Simulation summary

tetragonal Mg₂SrP₂ (I4/mmm, tetragonal) by r2SCAN => hole effective mass (harmonic mean over directions) 0.501 m0
CO2 (Pa-3), at 2 GPa by HSE06+D3 (remark: doubtful) => hole effective mass (harmonic mean over directions) 3.813 m0
BI3 (P63/m) by optB86b-vdW => hole effective mass (harmonic mean over directions) 2.266 m0
tetragonal ordered Mg₀.₄Hg₀.₆Te (I4̄m2, tetragonal) by TASK => hole effective mass (harmonic mean over directions) 0.251 m0
trigonal HgCd₂MgS₄ (P3m1, trigonal) by LDA => hole effective mass (harmonic mean over directions) 0.302 m0
monoclinic SbCl₅ (P2₁/c, monoclinic), under 4 GPa pressure by r²SCAN+D4 => hole effective mass (harmonic mean over directions) 2.059 m0
triclinic AlGaSTeSe (P1, triclinic), -1.5% (100) biaxial strain, out-of-plane dimension fixed by r2SCAN => hole effective mass (harmonic mean over directions) 0.591 m0, median of the energy distribution of optical transitions 5.537 eV, ΔE vs. the undeformed cell 3.541 meV/atom, half-trace of the in-plane stress tensor (compression negative) -1.373 GPa
triclinic C₁₄H₁₄Br₂N₂OZn (P1̄, triclinic) by LDA (remark: doubtful) => hole effective mass (harmonic mean over directions) 2.604 m0
NbS2H (R3m) by r²SCAN+D3(BJ) => hole effective mass (harmonic mean over directions) 0.910 m0, modulus of rigidity (Hill average) 38.45 GPa, Hill-averaged Young's modulus 95.15 GPa, elastic tensor component C11 242.6 GPa, elastic tensor component C12 75.16 GPa
monoclinic TiZrHf₂O₈ (C2/m, monoclinic), biaxial ε_∥ = +1%, (001) plane by r2SCAN => hole effective mass (harmonic mean over directions) 2.099 m0, ΔE vs. the undeformed cell 2.300 meV/atom, half-trace of the in-plane stress tensor (compression negative) 3.226 GPa
rhombohedral Al₃Ga₄As₇ (R3, rhombohedral), under 6 GPa pressure by LAK (remark: doubtful: the result may owe much to the strain of another method's geometry) => hole effective mass (harmonic mean over directions) 0.235 m0
rhombohedral CrLi₃O₃H₃ (R3, rhombohedral) by PBEsol => hole effective mass (harmonic mean over directions) 2.958 m0, modulus of rigidity (Hill average) 25.55 GPa, Hill-averaged Young's modulus 65.37 GPa, elastic tensor component C11 116.9 GPa, elastic tensor component C12 42.77 GPa
monoclinic ordered NbBr₃.₅Cl₀.₅ (Cm, monoclinic) by r²SCAN+rVV10 (remark: doubtful) => hole effective mass (harmonic mean over directions) 4.443 m0
La2SiO5 (C2/c), -1.5% biaxial strain in the (001) plane by AM05 => hole effective mass (harmonic mean over directions) 2.598 m0
monoclinic C₃₄H₁₆ (P2₁/c, monoclinic), biaxial ε_∥ = -2.25%, (001) plane by rVV10 => hole effective mass (harmonic mean over directions) 2.413 m0, ΔE vs. the undeformed cell 0.571 meV/atom, half-trace of the in-plane stress tensor (compression negative) -0.474 GPa
KAsHf2O6 (Amm2), at 3 GPa by PBEsol => hole effective mass (harmonic mean over directions) 1.804 m0